With r2SCAN, we obtain for C on Si's site with added H near the interface of pseudomorphic Si0.75Ge0.25 on Si(001) (depth in Si$_{0.75}$Ge$_{0.25}$ = 3.4 Å, relative to interface 1) (remark: one site in one model; shallow levels aren't counted) a stable charge with the Fermi level at the VBM of Si0.75Ge0.25 of 0.00 e and a stable charge with the Fermi level at the CBM of Si0.75Ge0.25 of -1 e.